Calculated properties

## Fe$_2$RuCo$_3$Ni$_6$ (Cm)
AM05 results
remark: doubtful: it includes the strain energy of another functional's geometry
alloy formation enthalpy from the R3m parent compounds FeCoNi$_2$ and RuCoNi$_2$: -6.836 meV/atom